Calculated properties

According to rev-vdW-DF2, Ru self-diffusion along the coincidence interface of Ru(0001) with two sheets of graphene (13:16 surface unit cell match, twist angle 13.9°, graphene strain -1% and -1%) (remark: the same calculation in r2SCAN missed its lab check; an idealized interface; not relaxed in its magnetic state) has a ruthenium vacancy migration barrier in the [2-1-10] direction of 1.91 eV and a ruthenium vacancy migration barrier in the [01-10] direction of 1.91 eV.

At the GGA-PBEsol level, interstitial B at the coincidence interface of Si-terminated NiSi2(111) with Ti-terminated TiN(111) (solute coverage 1 atom per 0.88 nm², 7:12 coincidence cell, 10.9° rotation, TiN strained -2.8% and -2.8%) (remark: the same calculation in r2SCAN missed its lab check; an idealized interface, with no sites tried inside the TiN; the conductor would break within itself first; a host atom has crossed to the other face) shows a change in ideal work of separation per segregant atom, Rice-Wang thermodynamic model, segregant on the NiSi<sub>2</sub> fracture surface (negative if embrittling) of 0.46 eV.

At the r²SCAN+rVV10 level, a C atom (bonded to 3 H and Zn, and to Zn of the surface) of intact adsorbed ZnMe2 on clean surface of InGaZnO<sub>4</sub> in the amorphous phase (adsorbate coverage of 0.86 per nm²) (remark: one small patch, and a learned potential made the glass; at best metastable, as a reacted form is lower) shows a minimum C–H bond length of 1.09 Å, a distance from C to its farthest bonded H neighbor of 1.10 Å, a C-Zn bond distance of 2.10 Å, a distance from adsorbate C to the bonded surface Zn atom of 2.13 Å and a height h above the top non-H atom of the adsorbate-free slab of 0.5 Å.

According to PBE0-D3(BJ)//ωB97X-D3(BJ), the gas-phase dissociation CMe4 → CH2tBu + H (parent molecule: neopentane) (remark: not checked against measurements) has a BDE at 0 K of 4.19 eV.

At the RPBE-D3//r²SCAN+rVV10 level, Si(OEt)4 adsorbed on bare anatase TiO2(101) (coverage 0.52 per nm², intact) (remark: not checked against measurements; at best metastable, as a reacted form is lower in r2SCAN+rVV10) shows a ΔE<sub>ads</sub> (negative means binding) of -1.53 eV.

According to optB88-vdW//rev-vdW-DF2, the reaction PF* → F* + P* on Co/Si-terminated CoSi(100) (remark: the same calculation in rev-vdW-DF2 missed its lab check) has an E<sub>TS</sub> − E<sub>IS</sub>, with the adsorbed reactant as initial state of 0.31 eV.

At the ωB97M-V/SMD//B3LYP-D4 with 12 explicit outer waters level, the aqueous [Cu(C<sub>5</sub>H<sub>7</sub>O<sub>2</sub>)(H<sub>2</sub>O)] complex (T-shaped, singlet, ligand bound by 2 carbonyl O; ligand, in any protonation state: acetylacetonate) shows a total IAO charge on the outer water molecules of -0.07 e.

According to r²SCAN+rVV10, the reaction Si-N + NH3 → Si-NH2 + H-N of one molecule with one Si-N bond in hydrogenated a-SiCN containing 21 atom % H (Si<sub>46</sub>N<sub>32</sub>C<sub>26</sub>H<sub>28</sub> supercell) (at one 1.73 Å bond picked as typical, with the attacked Si bonded to 1 H, 2 N and 1 C, and the leaving N to 3 Si at angles of 123° and 126° to the bond, in the product) (remark: the glass is a bond-switching model; other bonds change too; the attacked bond doesn't fully break) has an internuclear distance r between the attacked silicon and the leaving nitrogen of 1.93 Å, a r(Si_attacked–N_molecule) of 1.90 Å, a distance between the N of the molecule and the transferred H of 2.11 Å and an internuclear distance r from the migrating H to the leaving-group N of 1.02 Å.

At the GGA-PBEsol level, the band of the Hf-Cl stretch of Cl bonded to Hf (one mode per cell) at the reacting site after the step HfCl4 → HfCl3* + Cl* on adsorbate-free α-Al<sub>2</sub>O<sub>3</sub>(0001) (cell area 1.4 nm²) (remark: not checked against measurements; the product may have lower forms; less sure, as it couples to atoms that were held) shows an absolute IR intensity A per cell (E-field perpendicular to the surface) of 14 km/mol.

At the r²SCAN+rVV10 level, Zn/Ge co-substituted wurtzite AlN with cation-site fractions of 12.5% Zn and 12.5% Ge (zero stress, one Al<sub>36</sub>Zn<sub>6</sub>Ge<sub>6</sub>N<sub>48</sub> special quasirandom structure (SQS)) shows an average Born effective charge of Al perpendicular to the c axis of 2.58 e, a mean Z*<sub>33</sub> of Al (3 ∥ c) of 2.71 e, an average Born effective charge of Ge perpendicular to the c axis of 3.06 e, a mean Z*<sub>33</sub> of Ge (3 ∥ c) of 3.22 e, an average Born effective charge of Zn perpendicular to the c axis of 1.78 e and a mean Z*<sub>33</sub> of Zn (3 ∥ c) of 1.94 e.

According to rev-vdW-DF2, an individual cobalt adatom on the surface of monolayer 1T-SnS<sub>2</sub> (remark: the same calculation in r2SCAN+rVV10 missed its lab check on metal adatoms) has an adsorption energy relative to the free atom (negative = bound) of -4.508 eV.

At the r²SCAN level, the Σ19 (331)[1-10] symmetric tilt grain boundary in fcc Ir shows a shortest iridium-iridium distance of 2.53 Å.

According to r²SCAN+rVV10, tris(acetylacetonato)ruthenium adsorbed on a-Ta<sub>2</sub>O<sub>5</sub> (4.7 OH/nm²) (1.27 nm² supercell) (remark: crowded by its periodic images; one patch of a glass that a learned potential made; the slab has a lower form) has an adsorption-induced change in cell dipole moment, positive with the positive end outward of 0.54 e Å, a ΔZPE for adsorption of 0.09 eV and a ΔS<sub>ads</sub> (harmonic, 250 °C, 1 bar) of -265 J/(mol K).

At the RPBE on rescaled PBEsol geometries level, a free-standing 3.05 nm thick (110) film of Pt (Fm-3m) (22 atomic layers, 300 K, current along [001]) (remark: not checked against measurements) shows a ballistic conductance normalised to width of 63.8 G₀/nm, a ballistic conductance per unit cross-sectional area of 1.59 ×10¹⁵ S/m², a ballistic conductance per area normalized to the bulk value of 0.773 and a σ/σ<sub>bulk</sub> in the constant relaxation time approximation with τ = τ<sub>bulk</sub> of 0.576.

According to r²SCAN, hcp Ru(10-11) under a thin melt-quenched Al2O3 layer (layer of 52 atoms per nm², mean of 2 samples, cut with its top layer 0.34 Å above the next, 105 Å² surface cell) (remark: a learned potential made the layer) has a mean Ru-Al bond length between added atoms and substrate of 2.77 Å and a mean Ru-O bond length between added atoms and substrate of 2.21 Å.

According to rev-vdW-DF2, the reaction NH2* + NH* → NH3* + N* on N-terminated ε-TaN(10-11) (remark: not checked against measurements) has an energy change of the surface reaction, each species adsorbed on its own of 1.19 eV.

At the GGA-PBEsol level, the band of the symmetric Si-H stretch of SiH3 bonded to Ge (2 modes per cell) at the reacting site after the step Si2H6(g) → SiH3* + SiH3* (at two bonded surface atoms (bare Ge and bare Ge)) on otherwise H-terminated Si(110) (cell area 1.3 nm²) (remark: not checked against measurements; the product may have lower forms; rough, from few k-points) shows a total in-plane IR intensity per cell (both components added) of 33 km/mol.

According to ωB97M-V//ωB97X-D3(BJ), gaseous Zr(OMe)2 (name: dimethoxozirconium) (remark: not checked against measurements) has a vertical electron detachment energy of the anion of 0.77 eV.

At the B3LYP-D4/C-PCM level, the sixth intermediate in the aqueous cleavage of the Si-N bond of Si(NH2)3-N(SiH3)2 (a cluster model of silicon nitride) by water (helped by NH4⁺) (3 further explicit waters, etchant at 1 mol/L, associative path; at this point: adduct) shows an internuclear distance of the scissile Si–N bond to the leaving group of 2.039 Å.

At the RPBE//rev-vdW-DF2 level, SiCl<sub>3</sub>N(CH<sub>3</sub>)<sub>2</sub>* dissociation to SiCl<sub>2</sub>N(CH<sub>3</sub>)<sub>2</sub>* + Cl* on the NiSi(111) surface exposing both Ni and Si (remark: the saddle is mainly another motion than the bond's breaking; the reactant is unbound in this method, so this means little) shows an E<sub>TS</sub> − E<sub>IS</sub>, with the adsorbed reactant as initial state of 0.46 eV.

According to r²SCAN with HSE06 band edges + a polaron self-interaction correction, Y<sub>Ti</sub> in cubic STO (best-case growth conditions for incorporation, μ_Y = -8.04 eV and μ_Ti = -8.87 eV with the elemental standard states as zero) (remark: not checked against measurements) has a formation energy in the 0 charge state with the Fermi level at the valence band maximum of 2.52 eV.

According to HSE06 on r²SCAN geometries, an O atom (bonded to 1 In, 1 Ga and 1 Zn; 3.16 Å from the defect) at interstitial H (charge -1; as H on metal; nearest metals In at 1.9 Å, In at 1.9 Å, In at 2.9 Å, Zn at 3.3 Å and Ga at 3.4 Å) in amorphous oxide with a metal composition of In:Ga:Zn = 2:1:1 (remark: such values missed their lab check; a learned potential made the glass; usually not the lowest form at this charge) has a C_Q(¹⁷O) of 5.02 MHz.

According to rev-vdW-DF2, the reaction SiHCl2* → SiHCl* + Cl* on Mo(110) (remark: this method missed its lab check; the saddle is mainly another motion than the bond's breaking) has an E<sub>TS</sub> − E<sub>IS</sub>, with the adsorbed reactant as initial state of 0.00 eV.

According to r²SCAN+rVV10, a Si atom (in C3H9Si; bonded to 3 C, and to O of the surface) of the adsorbed product of the step O-H* + SiMe3(NMe2) → O-SiMe3* + HNMe2 on hydroxylated monoclinic HfO<sub>2</sub> (001) facet with 7.6 μ-OH groups per nm² (adsorbate coverage of 0.95 per nm²) (remark: the product may have lower forms) has a minimum Si–C bond length of 1.86 Å, a distance from Si to its farthest bonded C neighbor of 1.87 Å, a distance from adsorbate Si to the bonded surface O atom of 1.66 Å and a height h above the top non-H atom of the adsorbate-free slab of 1.6 Å.